DFT results

r2SCAN run on Ca8Mn15CoP16 (P1), (11-1) surface finished: surface energy = 1.05 J/m²
r2SCAN run on Cr23C6-type Fe23B6 (Fm-3m), (111) surface finished: surface energy = 2.40 J/m²
r2SCAN run on V5W16MoSnSb (I4mm, No. 107) finished: formation energy = -0.01 eV per atom
r2SCAN run on La7In3O2 (I4/mmm, No. 139) finished: shear modulus = 27 GPa, Young's modulus = 70 GPa